Simulation summary

V_O near the orthorhombic HfO$_2$(100)/amorphous SiO$_2$ interface, z = 4.6 Å into a-SiO$_2$ (z = 0 at interface 2), bonding neighbors: 2 Si / HSE06 (remark: one site in one model) / net spin moment (charge state +1) 1 μB / shortest distance across the vacancy, Si-Si (charge state +1) 4.32 Å / largest Hirshfeld spin of one atom, on Si (charge state +1) 0.70 μB
a C dangling bond (backed by three Si) with added F near the interface of SiO2 on 4H-SiC(11-20), 0.9 Å into the 4H-SiC from interface 2 / HSE06 (remark: one site in one model; the passivant doesn't stay bonded at the defect; the defect moves or rebonds away from this site; its rebonding leaves an atom further out short of a bond; its depth differs with its charge) / net spin moment (charge state -2) 0.00 μB / length of the F atom's shortest bond, to Si (charge state -2) 1.613 Å / intrinsic atomic orbital (IAO) charge of the F atom (charge state -2) -0.56 e